At the r2SCAN+U level, Zn2NiV3O8 (#5) shows a bulk modulus of 185 GPa.
According to r²SCAN, Sc2Zr2BiAs (I4mm) has a wavelength (dip in reflectance) of 440 nm and a reflectance (dip in reflectance) of 38 %.
According to r²SCAN, Ca2Au7 (#63) has a states at the Fermi level per eV per atom of its element (Ca 3d) of 0.27 and a states at the Fermi level per eV per atom of its element (Au 5d) of 0.070.
At the r²SCAN level, KPuO2(NO3)3 (#15) shows an energy above hull of 0.0 meV/atom, a cohesive energy of 4.27 eV/atom, a density of 3.70 g/cm³ and a formation energy with spin-orbit coupling of -1.178 eV/atom.
At the r2SCAN+U level, Ca2NiSbO6 (#2) shows a volume of 11.4 Å³ per atom.
At the HSE level, LuTe3 (lutetium tritelluride) (#63) shows a calculated band gap of 0.00 eV.
According to r²SCAN, Sc4Ru3Pt (#166) has a reflectance (450 nm) of 37 %, a reflectance (550 nm) of 46 %, a reflectance (633 nm) of 48 % and a reflectance (650 nm) of 50 %.
At the r²SCAN level, Rh2(SeO3)3 (#176) shows a gap slope with pressure of 28.5 meV/GPa, a calculated gap slope with log volume of -1.11 eV, a calculated least direct gap slope with log volume of -1.16 eV and a hydrostatic bulk modulus of 38.9 GPa.
At the r²SCAN level, MgCd2UO6 (#14) shows a formation energy of -2.43 eV per atom.
At the r²SCAN level, CaLaGe3 (Cmcm) shows a states at the Fermi level per eV per atom of its element (Ca 3d) of 0.32, a states at the Fermi level per eV per atom of its element (La 5d) of 0.47, a states at the Fermi level per eV per atom of its element (La 4f) of 0.13, a states at the Fermi level per eV per atom of its element (Ge 4s) of 0.035 and a states at the Fermi level per eV per atom of its element (Ge 4p) of 0.24.
According to r²SCAN, CaMg4Pd15 (#123) has a states at the Fermi level per eV per atom of its element (Ca 3d) of 0.17 and a states at the Fermi level per eV per atom of its element (Pd 4d) of 0.96.
At the r²SCAN level, Ba2Cu3Au (#69) shows a bulk modulus of 47 GPa.
According to r²SCAN, Sc2Zn16Al (R3m) has a bulk modulus of 98 GPa.
At the r²SCAN level, LaIr2O6 (#162) shows a distance to the next valence band of its spin of 0.00 eV.
At the r²SCAN level, NiPdSe (#62) shows a volume of 14.7 Å³ per atom.
According to r²SCAN, La2Ru2Cu (#71) has a field gradient Vzz (La) of 7.79 ×10²¹ V/m², a field gradient's asymmetry (La) of 0.79, a quadrupole coupling size (La) of 38.8 MHz, a highest NQR line (La) of 7.77 MHz, a field gradient Vzz (Ru) of 6.48 ×10²¹ V/m² and a field gradient's asymmetry (Ru) of 0.98.
According to r²SCAN, Hf3FeGa3 (#12) has a volume of 17.5 Å³ per atom.
At the r²SCAN level, Sr2MgAg3As4 (#115) shows a nearest neighbours (Ag–As) of 2.57 Å, a nearest neighbours (Mg–As) of 2.73 Å and a nearest neighbours (Sr–Ag) of 3.39 Å.
At the r²SCAN level, Nb2Co2Ga (#127) shows a states at the Fermi level per eV per atom of its element (Nb 4d) of 0.48, a states at the Fermi level per eV per atom of its element (Co 3d) of 0.36, a states at the Fermi level per eV per atom of its element (Ga 4s) of 0.020 and a states at the Fermi level per eV per atom of its element (Ga 4p) of 0.21.
At the r²SCAN level, Sr2PtSbO6 (C2/m) shows an electron effective mass of 11.00 electron masses.
At the r2SCAN+rVV10 level, La8P3Te4S (#166) shows a nearest neighbours (La–P) of 2.96 Å, a nearest neighbours (La–S) of 2.99 Å and a nearest neighbours (La–Te) of 3.26 Å.
According to r2SCAN+rVV10, NbV2Te6 (C2/m) has a magnetic moment of 0.00 μB per atom.
At the r²SCAN level, Ta2MnAl3 (#166) shows a shear modulus of 125 GPa, a Young's modulus of 299 GPa, a Poisson ratio of 0.19, a density of 9.05 g/cm³, a hydrostatic bulk modulus of 161 GPa and a universal anisotropy index of 0.00.
According to r2SCAN+rVV10, Cs4AcO4 (#12) has a hole mass (along b) of 2.2 m_e, a hole mass (at 6° from a) of 7.0 m_e and a hole mass (at 6° from the normal to the ab plane) of 40 m_e.